Task: estimate the SCAN result for ordered W<sub>0.5</sub>Mo<sub>0.5</sub>SiC<sub>2</sub> in P3m1 (uniaxially strained by +2% along [0001], zero transverse strain).
Answer: density of states within about 0.2 eV of the Fermi energy 0.398 states/eV per atom

Q: What does PBEsol give for Al<sub>4</sub>SbSn in P4/mmm?
A: The density of states within about 0.2 eV of the Fermi energy is 0.460 states/eV per atom, the free-carrier plasma energy averaged over all directions is 7.862 eV, the in-plane Drude plasma frequency is 6.996 eV, the Drude plasma frequency for light polarized along c is 9.358 eV, the product of resistivity and electron mean free path, averaged over directions is 8.884 10⁻¹⁶ Ω m² and the basal-plane ρλ is 10.55 10⁻¹⁶ Ω m².

Q: What does HSE06 give for AlAuZr in P6<sub>3</sub>/mmc (uniaxially strained by +3% along [11-20], zero transverse strain)?
A: The minimum optical phonon frequency ω<sub>min</sub> at the Γ point (imaginary modes negative) is -117.6 cm-1.

Q: What does HSE06 give for IrNbTaTi in F-43m (-1.5% equibiaxial strain in (001))?
A: The theoretical band gap E<sub>g</sub> is 0.00 eV.

Q: What does PBEsol give for As<sub>3</sub>BeCdSbSn<sub>2</sub> in Cm (-3.6% equibiaxial strain in (001)) (remark: without LO-TO splitting)?
A: The highest Γ-point phonon frequency is 512 cm-1.

Task: estimate the PBEsol result for Cu<sub>3</sub>Mg<sub>2</sub>W in P4/mmm.
Answer: ρ<sub>0λ</sub> along c 11.41 10⁻¹⁶ Ω m²

Q: What does HSE06 give for Cd4SSe3 in Pmmm (on the lattice of Sn4SSe3) (remark: doubtful)?
A: The theoretical E<sub>g</sub> (direct) is 0.553 eV.

Task: estimate the rev-vdW-DF2 result for Bi<sub>2</sub>Na<sub>2</sub>O<sub>2</sub>SSe in P4mm.
Answer: hole effective mass (harmonic mean over directions) 0.738 m₀

Task: estimate the PBEsol result for CuLuNO in P4/mmm.
Answer: formation energy per atom -1.29 eV atom⁻¹

Task: estimate the r2SCAN result for ScWN3 in Pmc21.
Answer: low-frequency dielectric constant 31.2

Task: estimate the PBEsol result for NiTi<sub>2</sub>W in P4/mmm.
Answer: volume per atom 14.4 Å³/atom

Q: What does r2SCAN give for Cr<sub>2</sub>Rh in Fd-3m?
A: The density of states within about 0.2 eV of the Fermi energy is 0.701 states/eV per atom, the G<sub>VRH</sub> is 124.6 GPa, the VRH Young's modulus is 325.1 GPa, the elastic stiffness coefficient c<sub>11</sub> is 419.2 GPa, the elastic stiffness coefficient c<sub>12</sub> is 206.0 GPa and the elastic stiffness coefficient c<sub>44</sub> is 138.3 GPa.

Q: What does PBEsol give for ordered Al<sub>0.25</sub>In<sub>0.75</sub>P<sub>0.5</sub>Sb<sub>0.5</sub> in Cm?
A: The polycrystalline longitudinal sound velocity is 4.304 km/s, the shear sound speed (polycrystalline) is 2.337 km/s and the elastic Debye temperature θ<sub>D</sub> is 255.4 K.

Q: What does LDA give for ScSn<sub>2</sub> in Cmcm?
A: The density of states within about 0.2 eV of the Fermi energy is 0.484 states/eV per atom, the G<sub>VRH</sub> is 46.09 GPa, the VRH Young's modulus is 114.9 GPa, the Poisson's ratio (Voigt–Reuss–Hill average) is 0.247, the polycrystalline longitudinal sound velocity is 4.403 km/s and the shear sound speed (polycrystalline) is 2.553 km/s.

Task: estimate the PBEsol result for ordered Mg<sub>0.75</sub>Zn<sub>0.25</sub>Se<sub>0.5</sub>Te<sub>0.5</sub> in R3m.
Answer: elastic Debye temperature θ<sub>D</sub> 218.2 K

When BeS (F-43m) is measured, the band gap is 5.5 eV.
Task: estimate the HSE06 result for wurtzite BeS.
Answer: theoretical band gap E<sub>g</sub> 4.66 eV

Q: What does SevenNet-0 (machine-learned potential) give for AlPd<sub>3</sub>Pt<sub>4</sub> in I4/mmm?
A: The incompressibility is 163 GPa.

Task: estimate the LDA result for CdGaZr<sub>4</sub> in I422 (ε_[110] = -2%, uniaxial).
Answer: density of states within about 0.2 eV of the Fermi energy 1.250 states/eV per atom

Q: What does PBEsol give for Mg2HgZn2Se5 in I-4m2 (at 2 GPa) (remark: without LO-TO splitting)?
A: The highest Γ-point phonon frequency is 341 cm-1.

Q: What does SevenNet-l3i5 (machine-learned potential) give for La<sub>3</sub>OSc in Pm-3m?
A: The incompressibility is 62 GPa.

Task: estimate the PBEsol result for BeCdGeO4 in I-4.
Answer: volume per atom 12.0 Å³/atom

Task: estimate the PBEsol result for LaPd<sub>4</sub>Rh<sub>2</sub> in I4/mmm (remark: without LO-TO splitting).
Answer: highest Γ-point phonon frequency 231 cm-1

Q: What does r2SCAN+SOC give for Zr4CuZn in P4/mmm?
A: The formation energy per atom is -0.17 eV atom⁻¹.

Task: estimate the rev-vdW-DF2 result for 4H-S<sub>2</sub>Sn (ε_[11-20] = -3.6%, uniaxial).
Answer: energy difference ΔE with respect to the unstrained lattice 11.55 meV/atom and uniaxial stress (tension positive) -4.509 GPa